Computed values

Crystal & Case & Functional & Remark & Arrhenius activation energy of molecular desorption (250 °C) [eV] & Log10 of the rate constant of molecular desorption in s⁻¹ (150 °C) & Log10 of the rate constant of molecular desorption in s⁻¹ (250 °C) & Log10 of the rate constant of molecular desorption in s⁻¹ (350 °C) \\
\hline
aminated monoclinic HfO2(001), with 3.8 bridging NH2 and 3.8 bridging OH per nm² & HfCl4 adsorbed on a full inhibitor layer of aniline (bound by aniline + NH2* → C6H6N* + NH3; 3.8 per nm²), less one molecule per cell,, 1.06 nm² cell & transition-state theory on HSE06-D3(BJ)//r²SCAN+rVV10 & not checked against measurements; the slab has a lower form; with estimated vibrations & 2.25 & -8.5 & -3.4 & 0.1 \\